trigonal HgAg2Rb3Cl9 (P-3m1)
functional: r2SCAN+rVV10
dNN(Ag–Cl): 2.52 Å
dNN(Hg–Cl): 2.60 Å
dNN(Rb–Cl): 3.60 Å

ScTi2Sn (Cmcm)
functional: r2SCAN
mean atomic volume: 20.5 Å³ per atom

trigonal VMg2Ac3O9 (P-3m1)
functional: r2SCAN
6d orbital population per Ac atom (occupied states): 1.1
occupied Ac 6d band center relative to the valence band maximum: -2.84 eV
5f orbital population per Ac atom (occupied states): 0.4
occupied Ac 5f band center relative to the valence band maximum: -2.40 eV
3d orbital population per V atom (occupied states): 2.8
occupied V 3d band center relative to the valence band maximum: -4.40 eV

orthorhombic Zr3S4 (Cmmm)
functional: r2SCAN
dNN(Zr–S): 2.55 Å

monoclinic CaHBr2 (C2/m)
functional: r2SCAN+rVV10 shifted to the HSE06 gap
index of refraction at 589 nm approximately perpendicular to the bc-plane: 1.72
n (E ∥ b, λ = 589 nm): 1.76
589 nm refractive index for polarization 6° off the c-axis: 1.77

monoclinic Zn13Co (C2/m)
functional: r2SCAN
Bader volume averaged over Co sites: 12.4 Å³
Bader volume averaged over Zn sites: 13.9 Å³

L12 MnPt3 (Pm-3m)
functional: r2SCAN
ε″ (interband, 0.5 eV): 40
ε″ (interband, 0.75 eV): 44
ε″ (interband, 1 eV): 34
ε″ (interband, 1.25 eV): 33
ε″ (interband, 1.5 eV): 26
ε″ (interband, 2 eV): 21

tetragonal RhMnV2 (P4/mmm)
functional: r2SCAN
magnetisation μ0M: 0.26 T
Fermi-level spin polarization: 27 %

monoclinic BiAgBa2O6 (C2/m)
functional: r2SCAN
energy offset between the first and second valence bands: 0.06 eV

monoclinic Ga21Ni10Y4 (C2/m)
functional: r2SCAN
C11: 200 GPa
C12: 62.0 GPa
C13: 64.6 GPa
C22: 214 GPa
C23: 101 GPa
C33: 192 GPa

monoclinic C7H6Cl2N2O (P21/c)
functional: r2SCAN+rVV10
average net Bader charge per C atom: 0.25 e
average net Bader charge per H atom: 0.27 e
average net Bader charge per O atom: -1.25 e
average net Bader charge per N atom: -0.82 e
average net Bader charge per Cl atom: -0.24 e

hexagonal Ga3IrRhNiTi3 (P-6)
functional: r2SCAN
ε″ (interband, 0.5 eV): 13
ε″ (interband, 0.75 eV): 28
ε″ (interband, 1 eV): 35
ε″ (interband, 1.25 eV): 40
ε″ (interband, 1.5 eV): 35
ε″ (interband, 2 eV): 28

trigonal ordered Ta1.5Nb0.5GaC (P3m1)
functional: r2SCAN
ratio of absorption cross-section to particle volume for a small sphere suspended in water at wavelengths of 400 to 700 nm: 12 μm²/μm³
ratio of absorption cross-section to particle volume for a small sphere suspended in water at wavelengths of 700 to 1350 nm: 5.7 μm²/μm³

orthorhombic Zn(NH3)CO3 (Pna21)
functional: r2SCAN+rVV10
3d orbital population per Zn atom (occupied states): 9.9
occupied Zn 3d band center relative to the valence band maximum: -4.28 eV
2p orbital population per C atom (occupied states): 1.4
occupied C 2p band center relative to the valence band maximum: -6.05 eV
2p orbital population per O atom (occupied states): 4.9
occupied O 2p band center relative to the valence band maximum: -3.29 eV

trigonal BaN2Br2 (P-3m1)
functional: r2SCAN+rVV10
average net Bader charge per Ba atom: 1.59 e
average net Bader charge per N atom: -0.03 e
average net Bader charge per Br atom: -0.77 e

orthorhombic NiI2F2 (Cmmm)
functional: r2SCAN+U+rVV10
computed Eg^SOC: 0.00 eV

monoclinic WLa3O7 (P21/m)
functional: r2SCAN+U
pressure coefficient of the band gap dE_g/dP: -15.5 meV/GPa
computed V(dE_g/dV): 1.89 eV
computed volume deformation potential of the minimum direct band gap: 0.76 eV
d ln M/d ln V: 0.59
bulk modulus: 122 GPa

monoclinic WFeLaO6 (Pc)
functional: r2SCAN+U
electric field gradient Vzz at W: -2.42 ×10²¹ V/m²
quadrupole asymmetry parameter for tungsten: 0.29

orthorhombic ScLa3Te6 (Pnnm)
functional: r2SCAN + SOC
r2SCAN+SOC band gap: 0.00 eV

K3TaPo3Se (R3m)
functional: r2SCAN+rVV10
4p orbital population per Se atom (occupied states): 4.7
occupied Se 4p band center relative to the valence band maximum: -2.49 eV

Mg3InSn (P21/m)
functional: r2SCAN
average net Bader charge per Mg atom: 1.33 e
average net Bader charge per In atom: -2.16 e
average net Bader charge per Sn atom: -1.82 e

tetragonal Al4PtGe (P4/mmm)
functional: r2SCAN
4p orbital population per Ge atom (occupied states): 3.2
band center ε_4p − EF of occupied Ge states: -4.26 eV

trigonal NpCdNaBr6 (P-31c)
functional: r2SCAN+U
net magnetization: 0.44 μ_B/atom

tetragonal Au2PdMn (P4/mmm)
functional: r2SCAN
average net Bader charge per Mn atom: 1.06 e
average net Bader charge per Pd atom: -0.09 e
average net Bader charge per Au atom: -0.48 e